First-principles data

With r²SCAN, we obtain for B<sub>Ga</sub>-F<sub>i</sub> in gallium mononitride (GaN) (charge 0, C1 but nearly Cs symmetry, local vibrational mode: the 4th highest of 7) (remark: may lie within the host's longitudinal optical band) a harmonic vibrational frequency shift on substituting ¹⁰B for the defect's ¹¹B of 15.5 cm⁻¹.
Calculations on La<sub>Zr</sub>-Si<sub>Hf</sub> in ordered Hf<sub>0.5</sub>Zr<sub>0.5</sub>O<sub>2</sub> [Pc] (polar orthorhombic phase, Hf and Zr in alternate (001) planes, charge -1, C1 symmetry, local vibrational mode: the 2nd highest of 3) with r²SCAN (remark: its lab check passed, but had no case like this; may lie within the host's longitudinal optical band) yield a harmonic vibrational frequency shift on substituting ³⁰Si for the defect's ²⁸Si of -6.8 cm⁻¹ and a harmonic isotopic shift on replacing ¹⁶O with ¹⁸O at a site 1.68 Å from the defect's Si of -9.3 cm⁻¹.
Calculations on C<sub>O</sub>-C<sub>O</sub> in hafnium(IV) oxide (HfO<sub>2</sub>) [Pca2<sub>1</sub>] (charge +2, at a 4-fold site of O, C1 symmetry, local vibrational mode: the only one, mainly a stretch of C-C) with r²SCAN (remark: its lab check passed, but had no case like this) yield a change in harmonic wavenumber when both of the defect's carbon-12 atoms are replaced by carbon-13 of -73.1 cm⁻¹.
Calculations on B<sub>Si</sub>-C<sub>Si</sub> in zinc-blende carborundum (3C polytype, charge +1, Cs symmetry, local vibrational mode: the 6th highest of 6, mostly of atoms other than the defect's C and B, in a phonon gap) with r²SCAN (remark: its lab check passed, but had no case like this; the structure may be metastable in r2SCAN) yield a harmonic vibrational frequency shift on substituting ¹⁰B for the defect's ¹¹B of 2.5 cm⁻¹.